r²SCAN+rVV10 run on α-quartz SiO2(0001) with 9.7 geminal silanols per nm², etch step (*O)2SiCl2 + HF(g) → (*O)SiCl2F + *OH (HF breaking the Si-O back bond), 1.44 nm² cell finished: ZPE correction to the activation energy from the adsorbed state = -0.05 eV, ΔE_ZPE of the transition state vs. separated reactants = 0.03 eV, vibrational zero-point correction to ΔE_ads of the unreacted molecule = 0.08 eV, ΔE_ZPE for forming the product from the separated reactants = 0.10 eV
r²SCAN+rVV10 run on Si(001)-(2×1)-H surface with the in-plane lattice strained +3.0% from its unstrained value, reaction H* + H* → H2(g) (recombinative desorption) at neighbouring atoms of two dimers in one row (Si-H and Si-H), 2.51 nm² slab cell finished: E_ZPE(TS) − E_ZPE(initial state) = -0.11 eV, ΔE_ZPE of the reaction, with the products at infinite separation = -0.16 eV
r²SCAN+rVV10 run on hydrogen-covered silicon (001) 2×1 surface, reaction GeH2(g) + H* → GeH3* (insertion in a surface bond) at a surface Ge atom next to Si, 2.36 nm² slab cell finished: zero-point energy correction to the activation energy from the adsorbed state = -0.03 eV, ΔE_ZPE of the TS with respect to the separated reactants = 0.06 eV, zero-point vibrational contribution to ΔE_ads in the pre-reaction state = 0.09 eV, difference in zero-point energy between the product and the separated reactants (product minus reactants) = 0.14 eV